First-principles data

Crystal; Case; Theory; Remark; Result
amorphous gallium zinc oxide with an atomic Ga:Zn ratio of 1:5; "O atom (bonded to 4 Zn; 3.12 Å from the defect) at interstitial H (charge -1; as a hydroxyl; nearest metals Zn at 2.5 Å, Zn at 2.6 Å, Zn at 2.7 Å, Zn at 2.8 Å and Zn at 2.9 Å)"; LAK on r2SCAN geometries; "such values missed their lab check; a learned potential made the glass; metals trap two of the electrons, and in HSE06 such forms are almost never as stable as charge +1; includes a lasting rearrangement of the glass"; ¹⁷O quadrupole coupling C_Q (eQV_zz/h) 2.00 MHz
amorphous In-Ga-Zn-O (In:Ga:Zn = 1:2:1); "O atom (bonded to 2 Ga and 1 Zn; 2.72 Å from the defect) at interstitial H (charge +1; as a hydroxyl; nearest metals Zn at 2.4 Å, Ga at 2.4 Å, In at 2.6 Å, In at 2.6 Å and In at 2.7 Å)"; r2SCAN meta-GGA; "such values missed their lab check; a learned potential made the glass"; "¹⁷O quadrupole coupling C_Q (eQV_zz/h) 4.58 MHz; quadrupolar asymmetry 0.80"
amorphous indium zinc oxide with an atomic In:Zn ratio of 1:2; "O atom (bonded to 5 Zn; 2.76 Å from the defect) at an O vacancy (charge +2; the missing O was bonded to 1 In and 3 Zn; nearest metals Zn at 1.9 Å, Zn at 2.3 Å, In at 2.3 Å, Zn at 2.6 Å and Zn at 2.9 Å)"; HSE06 on r2SCAN geometries; "such values missed their lab check; a learned potential made the glass"; ¹⁷O quadrupole coupling C_Q (eQV_zz/h) 2.13 MHz
amorphous indium gallium oxide with an atomic In:Ga ratio of 1:1; "O atom (bonded to 3 In and 1 Ga; 2.90 Å from the defect) at interstitial H (charge +1; as a hydroxyl; nearest metals Ga at 2.3 Å, Ga at 2.4 Å, Ga at 2.7 Å, Ga at 2.8 Å and In at 2.9 Å)"; r2SCAN meta-GGA; "such values missed their lab check; a learned potential made the glass"; "¹⁷O quadrupole coupling C_Q (eQV_zz/h) -1.86 MHz; quadrupolar asymmetry 0.85"
amorphous indium zinc oxide with an atomic In:Zn ratio of 1:3; "O atom (bonded to 1 In and 3 Zn; 2.81 Å from the defect) at interstitial H (charge -1; as a hydroxyl; nearest metals In at 2.6 Å, Zn at 2.7 Å, In at 2.7 Å, Zn at 2.9 Å and Zn at 2.9 Å)"; HSE06 on r2SCAN geometries; "such values missed their lab check; a learned potential made the glass; it may ionize in a larger cell; metals trap two of the electrons, and in HSE06 such forms are almost never as stable as charge +1; includes a lasting rearrangement of the glass; the sign means little, as η is near 1"; ¹⁷O quadrupole coupling C_Q (eQV_zz/h) 3.06 MHz
amorphous In-Ga oxide (In:Ga = 1:5); "O atom (bonded to 3 Ga; 3.22 Å from the defect) at an O vacancy holding one H (charge +1; as H on metal; the missing O was bonded to 3 Ga; nearest metals Ga at 1.9 Å, Ga at 2.1 Å, Ga at 2.4 Å, Ga at 3.4 Å and Ga at 3.6 Å)"; LAK on r2SCAN geometries; "such values missed their lab check; a learned potential made the glass; includes a lasting rearrangement of the glass"; ¹⁷O quadrupole coupling C_Q (eQV_zz/h) 3.54 MHz
amorphous indium gallium oxide with an atomic In:Ga ratio of 1:2; "O atom (bonded to 3 In; 2.59 Å from the defect) at an O vacancy holding one H (charge -1; as H on metal; the missing O was bonded to 2 Ga; nearest metals Ga at 1.4 Å, Ga at 1.7 Å, Ga at 2.6 Å, In at 2.9 Å and In at 3.5 Å)"; LAK on r2SCAN geometries; "such values missed their lab check; a learned potential made the glass; metals trap two of the electrons, and in HSE06 such forms are almost never as stable as charge +1"; ¹⁷O quadrupole coupling C_Q (eQV_zz/h) 5.39 MHz
amorphous form of Ga2O3; "O atom (bonded to 2 Ga; to 3 Ga without the defect; 3.16 Å from the defect) at interstitial H (charge -1; as a hydroxyl; nearest metals Ga at 2.4 Å, Ga at 2.4 Å, Ga at 2.9 Å, Ga at 3.3 Å and Ga at 3.4 Å)"; r2SCAN meta-GGA; "such values missed their lab check; a learned potential made the glass; metals trap two of the electrons; includes a lasting rearrangement of the glass; the sign means little, as η is near 1"; "¹⁷O quadrupole coupling C_Q (eQV_zz/h) -5.20 MHz; quadrupolar asymmetry 0.91"
amorphous In-Ga-Zn-O (In:Ga:Zn = 1:1:4); "O atom (bonded to 1 Ga and 2 Zn; 3.15 Å from the defect) at an O vacancy holding one H (charge -1; as H on metal; the missing O was bonded to 1 In and 2 Zn; nearest metals Zn at 1.6 Å, Zn at 1.8 Å, In at 1.8 Å, In at 2.8 Å and Zn at 2.8 Å)"; r2SCAN meta-GGA; "such values missed their lab check; a learned potential made the glass; metals trap two of the electrons, and in HSE06 such forms are almost never as stable as charge +1"; "¹⁷O quadrupole coupling C_Q (eQV_zz/h) 4.05 MHz; quadrupolar asymmetry 0.45"
amorphous In-Ga-Zn-O (In:Ga:Zn = 3:2:1); O atom (bonded to 3 In and 1 Zn at 2.04 to 2.23 Å), undefected host, quenched structure no. 6; r2SCAN meta-GGA; "such values missed their lab check; a learned potential made the glass"; "¹⁷O quadrupole coupling C_Q (eQV_zz/h) -2.14 MHz; quadrupolar asymmetry 0.38"
amorphous indium zinc oxide with an atomic In:Zn ratio of 1:1; "O atom (bonded to 2 In and 2 Zn; 3.20 Å from the defect) at interstitial H (charge -1; as a hydroxyl; nearest metals Zn at 2.5 Å, Zn at 2.6 Å, Zn at 2.7 Å, In at 2.9 Å and Zn at 3.2 Å)"; LAK on r2SCAN geometries; "such values missed their lab check; a learned potential made the glass; it may ionize in a larger cell; metals trap two of the electrons, and in HSE06 such forms are almost never as stable as charge +1"; ¹⁷O quadrupole coupling C_Q (eQV_zz/h) 2.35 MHz
amorphous indium zinc oxide with an atomic In:Zn ratio of 5:1; O atom (bonded to 3 In at 2.08 to 2.10 Å) (the lower in coupling of 2 such), undefected host, quenched structure no. 3; HSE06 on r2SCAN geometries; "such values missed their lab check; a learned potential made the glass; the sign means little, as η is near 1"; ¹⁷O quadrupole coupling C_Q (eQV_zz/h) 5.47 MHz
a-InGaZnO4 (low density, 5.24 g/cc); "O atom (bonded to 1 In and 2 Zn; to 2 In and 2 Zn without the defect; 1.92 Å from the defect) at an O vacancy with one H 2.3 Å away (charge +1; as H on metal; the missing O was bonded to 1 In, 1 Ga and 1 Zn; the metals nearest to the vacant site are In at 2.1 Å, Zn at 2.4 Å, Ga at 3.3 Å, In at 3.5 Å and Zn at 3.7 Å)"; HSE06 on r2SCAN geometries; "such values missed their lab check; a learned potential made the glass; includes a lasting rearrangement of the glass; the sign means little, as η is near 1"; ¹⁷O quadrupole coupling C_Q (eQV_zz/h) -5.88 MHz
amorphous In-Ga-Zn-O (In:Ga:Zn = 5:1:6); "O atom (bonded to 2 In and 2 Zn; to 2 In and 1 Zn without the defect; 3.29 Å from the defect) at an O vacancy with one H 2.5 Å away (charge -1; as H on metal; the missing O was bonded to 3 In; the metals nearest to the vacant site are In at 1.9 Å, In at 2.2 Å, In at 2.4 Å, In at 2.5 Å and Ga at 3.6 Å)"; LAK on r2SCAN geometries; "such values missed their lab check; a learned potential made the glass; it may ionize in a larger cell; metals trap two of the electrons, and in HSE06 such forms are almost never as stable as charge +1; includes a lasting rearrangement of the glass"; ¹⁷O quadrupole coupling C_Q (eQV_zz/h) 3.50 MHz
amorphous In-Ga oxide (In:Ga = 2:1); O atom (bonded to 2 In and 2 Ga at 1.97 to 2.22 Å), defect-free, quenched sample 7; r2SCAN meta-GGA; "such values missed their lab check; a learned potential made the glass"; "¹⁷O quadrupole coupling C_Q (eQV_zz/h) 1.93 MHz; quadrupolar asymmetry 0.65"
amorphous In-Ga-Zn oxide (In:Ga:Zn = 1:4:1); "O atom (bonded to 1 In and 2 Ga; 2.94 Å from the defect) at interstitial H (charge -1; as a hydroxyl; nearest metals Ga at 2.4 Å, Ga at 2.7 Å, In at 2.8 Å, In at 3.0 Å and Ga at 3.1 Å)"; LAK on r2SCAN geometries; "such values missed their lab check; a learned potential made the glass; metals trap two of the electrons, and in HSE06 such forms are almost never as stable as charge +1"; ¹⁷O quadrupole coupling C_Q (eQV_zz/h) -4.27 MHz
amorphous indium zinc oxide with an atomic In:Zn ratio of 1:5; O atom (bonded to 1 In and 3 Zn at 1.93 to 2.32 Å), undefected host, quenched structure no. 6; HSE06 on r2SCAN geometries; "such values missed their lab check; a learned potential made the glass"; ¹⁷O quadrupole coupling C_Q (eQV_zz/h) 2.05 MHz
amorphous form of In2O3; "O atom (bonded to 4 In; 1.70 Å from the defect) at an O vacancy (charge +2; the missing O was bonded to 3 In; nearest metals In at 2.0 Å, In at 2.1 Å, In at 2.2 Å, In at 3.4 Å and In at 3.6 Å)"; r2SCAN meta-GGA; "such values missed their lab check; a learned potential made the glass"; "¹⁷O quadrupole coupling C_Q (eQV_zz/h) -2.86 MHz; quadrupolar asymmetry 0.88"
amorphous In-Ga-Zn-O (In:Ga:Zn = 3:1:1); "O atom (bonded to 3 In and 1 Zn; 3.41 Å from the defect) at interstitial H (charge +1; as a hydroxyl; nearest metals In at 2.5 Å, Ga at 2.6 Å, Zn at 2.6 Å, In at 2.6 Å and In at 2.7 Å)"; HSE06 on r2SCAN geometries; "such values missed their lab check; a learned potential made the glass"; ¹⁷O quadrupole coupling C_Q (eQV_zz/h) 2.80 MHz
amorphous Ga-Zn oxide (Ga:Zn = 5:1); "O atom (bonded to 3 Ga; 2.66 Å from the defect) (the higher in coupling of 2 such) at an O vacancy holding two H (charge 0; as two H on metals; the missing O was bonded to 3 Ga; nearest metals Ga at 1.7 Å, Ga at 1.9 Å, Ga at 2.3 Å, Ga at 3.3 Å and Ga at 3.4 Å)"; HSE06 on r2SCAN geometries; "such values missed their lab check; a learned potential made the glass"; ¹⁷O quadrupole coupling C_Q (eQV_zz/h) 6.42 MHz
amorphous gallium zinc oxide with an atomic Ga:Zn ratio of 1:2; "O atom (bonded to 1 Ga and 3 Zn; 3.99 Å from the defect) at an O vacancy holding one H (charge +1; as H on metal; the missing O was bonded to 1 Ga and 3 Zn; nearest metals Ga at 1.8 Å, Zn at 2.3 Å, Zn at 2.4 Å, Zn at 2.5 Å and Zn at 3.6 Å)"; HSE06 on r2SCAN geometries; "such values missed their lab check; a learned potential made the glass; the sign means little, as η is near 1"; ¹⁷O quadrupole coupling C_Q (eQV_zz/h) -3.47 MHz
amorphous gallium zinc oxide with an atomic Ga:Zn ratio of 2:1; "O atom (bonded to 2 Ga and 2 Zn; 3.61 Å from the defect) at interstitial H (charge -1; as a hydroxyl; nearest metals Zn at 2.3 Å, Ga at 2.4 Å, Ga at 2.5 Å, Zn at 2.6 Å and Ga at 3.3 Å)"; r2SCAN meta-GGA; "such values missed their lab check; a learned potential made the glass; it may ionize in a larger cell; metals trap two of the electrons"; "¹⁷O quadrupole coupling C_Q (eQV_zz/h) 4.04 MHz; quadrupolar asymmetry 0.53"
amorphous In-Ga-Zn-O (In:Ga:Zn = 2:1:2); "O atom (bonded to 1 In, 1 Ga and 2 Zn; 3.05 Å from the defect) at interstitial H (charge -1; as H on metal; nearest metals Zn at 1.6 Å, In at 2.1 Å, In at 2.6 Å, In at 3.0 Å and In at 3.4 Å)"; HSE06 on r2SCAN geometries; "such values missed their lab check; a learned potential made the glass; usually not the lowest form at this charge"; ¹⁷O quadrupole coupling C_Q (eQV_zz/h) 2.09 MHz
amorphous In-Ga-Zn oxide (In:Ga:Zn = 2:1:1); "O atom (bonded to 3 In and 1 Zn; 3.82 Å from the defect) at an O vacancy (charge 0; the missing O was bonded to 1 In and 2 Ga; nearest metals Ga at 1.1 Å, Ga at 1.7 Å, In at 2.6 Å, In at 3.0 Å and Zn at 3.3 Å)"; HSE06 on r2SCAN geometries; "such values missed their lab check; a learned potential made the glass; the sign means little, as η is near 1"; ¹⁷O quadrupole coupling C_Q (eQV_zz/h) -2.52 MHz